an interstitial O atom close to the interface between SiO<sub>2</sub> and 4H-SiC(1-100) (depth 1.8 Å in 4H-SiC (interface 2), coordination 1C+1Si for q = +2, 3Si for q = -2) was studied in HISS (remark: one site in one model; a metastable level in HSE06; includes a wider rearrangement of the stack; the same calculation in HSE06 missed its lab check), where its position of the -1/-2 charge transition level relative to the valence-band maximum of 4H-SiC equals 2.49 eV.